compound & symmetry & functional & remark & result \\
\hline
BaMg₆In₄ & #187 & r2SCAN meta-GGA & - & average Bader volume per Ba atom 31.3 Å^3; average Bader volume per Mg atom 9.4 Å^3; average Bader volume per In atom 49.1 Å^3 \\
Gd₅Ga₃ & #130 & r2SCAN meta-GGA & - & reflectivity (450 nm) 44 %; reflectivity (550 nm) 49 %; reflectivity (633 nm) 52 %; reflectivity (650 nm) 54 % \\
GdHoCu₂O₄ & #164 & r2SCAN shifted to the HSE06 gap & - & long-wavelength refractive index 2.08; electronic contribution to the dielectric constant 4.33; RI at 589 nm 2.17; static electronic birefringence 0.141; birefringence (λ = 589 nm) 0.181; Abbe value 16 \\
CaEuPb2 & P4/mmm & r2SCAN meta-GGA & - & ε″ (interband, 0.5 eV) 68; ε″ (interband, 0.75 eV) 54; ε″ (interband, 1 eV) 28; ε″ (interband, 1.25 eV) 18; ε″ (interband, 1.5 eV) 16; ε″ (interband, 2 eV) 9.7 \\
Ta₅Nb₄Pd₂ & #12 & r2SCAN meta-GGA & - & density of states at the Fermi level 0.74 per eV per atom \\
barium metatantalate & #12 & r2SCAN meta-GGA & - & mh* (6° from c*) 0.84 mₑ; mh* (6° from a) 2.3 mₑ; effective hole mass parallel to b 6.8 mₑ \\
Mg3ZnAl & C2/m & r2SCAN meta-GGA & metallic, and in good metals electrons carry most of the heat & bulk/shear modulus ratio 2.68; speed of longitudinal sound waves 5.20 km/s; transverse wave speed cT 2.60 km/s; average sound speed v_avg 2.92 km/s; ΘD 320 K; glass limit of κ_lat 0.79 W m-1 K-1 \\
ZnNiGeO4 & P4122 & r2SCAN+U & - & valence-band hole effective mass within the ab plane 12 mₑ; hole eff. mass (c direction) 2.9 mₑ \\